Q: What does hybrid DFT (HSE06) give for the Zn–vacancy complex (Zn_Al–V_O) in alpha-Al2O3 in No. 167 (charge +2, spin 1/2, about C1 symmetry, nucleus: O with 4 Al at 1.86 to 1.98 Å, 5.9 Å from the atom with the most spin)?
A: The p contribution to the site's PAW-sphere spin magnetisation is 0.024 electrons.

Q: What does DFT (r2SCAN) give for an H atom (neighbours Zn at 1.69 Å (which has 2 O), Zn at 1.79 Å (3 O); nearest O at 2.52 and 2.61 Å) at an O vacancy with one H 2.9 Å away (charge -1; as H on metal; the missing O was bonded to 1 Ga and 3 Zn; the metals nearest to the vacant site are Zn at 1.7 Å, Ga at 1.7 Å, Zn at 1.7 Å, Zn at 2.6 Å and Zn at 2.9 Å) in In-Ga-Zn oxide (amorphous, 1:3:6 metal atomic ratio) (remark: such values missed their lab check, which had only other elements; a learned potential made the glass; metals trap two of the electrons, and in HSE06 such forms are almost never as stable as charge +1)?
A: The ²H QCC (C_Q) is -0.037 MHz and the electric field gradient asymmetry parameter is 0.80.

Task: estimate the r2SCAN+rVV10 result for a single CuInP2S6-type layer of AgLaP2S6 (PE phase, fixed FE cell) (remark: not checked against measurements).
Answer: energy difference from the polar phase 120.38 meV per 10-atom cell

Task: estimate the rev-vdW-DF2//r2SCAN+rVV10 result for Si2H6 adsorbed on fluorinated β-Ga2O3(010), with 2.9 terminal F and 8.7 bridging F per nm² (coverage 0.73 per nm², intact) (remark: not checked against measurements; the surface is metastable, as it has a lower form; at best metastable, as a reacted form is lower in r2SCAN+rVV10).
Answer: adsorption energy, defined as E(adsorbate/surface) − E(surface) − E(free adsorbate) -0.77 eV

Q: What does hybrid DFT (HSE06) give for C on N's site near the interface of Si3N4 on the polar faces of GaN (1.4 Å into the GaN from interface 1, the Ga face, (0001), of GaN against Si3N4) (remark: one site in one model; shallow levels aren't counted)?
A: The thermodynamically stable charge state for EF at the GaN valence band maximum is 1 e and the most stable defect charge when the Fermi energy is at the bottom of the GaN conduction band is -1 e.

Task: estimate the r2SCAN+rVV10 result for the reaction Pd(PMe3)2* + 2 Cl* → Pd vacancy + PdCl2(PMe3)2(g) at a top Pd atom (originally bonded to 4 Cl) on α-PdCl2 (110) surface (1.55 nm² surface cell) (remark: not checked against measurements; a state may be metastable).
Answer: energy change on desorption of the etch product 3.26 eV

Q: What does PBEsol on HSE06 geometries give for the Li–F complex (Li_Zn–F_i) in InGaZnO4 in No. 10 (Ga and Zn ordered in rows, charge -1, spin 1/2, about C1 symmetry, nucleus: Zn with 5 O at 1.97 to 2.12 Å, 2.12 Å from the atom with the most spin)?
A: The ⁶⁷Zn quadrupolar coupling constant CQ is 11.5 MHz and the local spin population from Voronoi analysis is 0.012 electrons.

Task: estimate the HSE06 ΔSCF on r2SCAN+rVV10 geometries result for a surface N atom (bonded to H and Si, and to B of the adsorbate; donating an H bond to N; level with the adsorbate-free surface's top heavy atom) beside the adsorbed product of the step N-BCl2* + N2H4 → N-BCl(NHNH2)* + HCl (earlier: BCl3 binds at N-H and loses Cl as HCl) on β-Si3N4(0001) with 6.0 NH2 and 6.0 NH per nm² (coverage 0.67 per nm²) (remark: its lab check passed, but had no case like this; the product may have lower forms).
Answer: binding energy Eb of the nitrogen 1s level with respect to the vacuum level of the surface without adsorbates (calibrated to one measured line) 401.59 eV and N 1s relative binding energy (substrate line set to zero) 1.15 eV